Simulation summary

CaCoRuGe₂ (space group I4̄m2)
functional: PBEsol
softest optical mode frequency at q = 0 (negative if unstable): 133.6 cm⁻¹
basal-plane ρ_e-ph at 300 K: 32.51 μΩ-cm
ρ_c (phonon-limited, 300 K): 18.87 μΩ-cm
electron-phonon coupling constant λ: 0.318
electron mean free path λ (300 K): 6.066 nm

Ti₂InAl₃ (space group Cmmm)
functional: PET-OMat-S (machine-learned potential)
softest optical mode frequency at q = 0 (negative if unstable): 131.5 cm⁻¹

tetragonal diplatinum silicide
functional: AM05
softest optical mode frequency at q = 0 (negative if unstable): 139.9 cm⁻¹

InAl₃As₄ (space group Pmm2), at the lattice parameters of InAl₃P₄
functional: PBEsol
softest optical mode frequency at q = 0 (negative if unstable): 40.87 cm⁻¹